First-principles data

Compound	System	Method	Remark	Bond length O-H [Å]	Bond length O-O [Å]	Hydrogen-bond length from H to its acceptor (donated to O) [Å]	Height above the adsorbate-free surface's top heavy atom [Å]
bixbyite (Ia-3) In2O3 with a hydroxylated (111) face carrying bridging OH at an areal density of 3.4 nm⁻²	O atom (in C2H6InO3; bonded to H and O; donating an H bond to O) of the adsorbed product of the step O-InMe2* + O3 → O-InMe(CH2-OOOH)* (earlier: InMe3 binds at O-H and loses Me as CH4), θ = 0.56 nm⁻²	r2SCAN+rVV10	the product may have lower forms	1.03	1.44	1.51	0.6